DFT results

Q: What does GGA-PBE give for K2CaMgSb2 [Ibam, #72]?
A: The magnetic moment is 0.00 μB/atom.

Q: What does r2SCAN+rVV10 give for K2Ba2V3F12 [P3, #143] (remark: the magnetic order is undecided)?
A: The magnetic moment is 0.16 μB/atom.